At the rev-vdW-DF2//r2SCAN+rVV10 level, WCl5 adsorbed on a full inhibitor layer of butanethiol (bound by BuSH → C4H9* + S* + ½ H2; 2.7 per nm²) on pristine W(110) (1.48 nm² supercell) (remark: not checked against measurements; it binds more strongly between the inhibitors; the adsorbed precursor is ionized, so this holds only at about one per cell) shows a molecular adsorption energy, E(surface + molecule) − E(surface) − E(molecule) of -1.29 eV.
At the rev-vdW-DF2//r2SCAN+rVV10 level, tetrakis(tert-butoxo)hafnium adsorbed on a full inhibitor layer of (dimethylamino)trimethylsilane (bound by SiMe3(NMe2) + H* → SiC3H9* + C2H7N; 2.8 per nm²) on amorphous SiO2 with 4.1 OH per nm² (1.45 nm² cell) (remark: not checked against measurements; one patch of a glass that a learned potential made; the slab has a lower form) shows a molecular adsorption energy, E(surface + molecule) − E(surface) − E(molecule) of -0.74 eV.
At the rev-vdW-DF2//r2SCAN+rVV10 level, dimethylbis(methylcyclopentadienyl)hafnium adsorbed on β-Si3N4(0001) with 6.0 OH/nm² and 6.0 NH/nm² (1.50 nm² supercell) (remark: not checked against measurements; the slab has a lower form) shows a molecular adsorption energy, E(surface + molecule) − E(surface) − E(molecule) of -0.65 eV.
According to r2SCAN+rVV10, MoCl5 adsorbed on a full inhibitor layer of trimethoxy(propyl)silane (bound by Si(nPr)(OMe)3 → SiC6H15O3* + ½ H2; 1.9 per nm²) on pristine Ru(0001) (1.57 nm² supercell) (remark: not checked against measurements; the inhibitors move aside, over an unknown barrier) has a molecular adsorption energy, E(surface + molecule) − E(surface) − E(molecule) of -4.59 eV.